First-principles data

r2SCAN run on wurtzite GaN (space group P63mc), In on Ga's site next to interstitial Ga finished: metastable charge-state transition level (3+/2+) referenced to the VBM = 1.38 eV, metastable charge-state transition level (2+/+) referenced to the VBM = 1.48 eV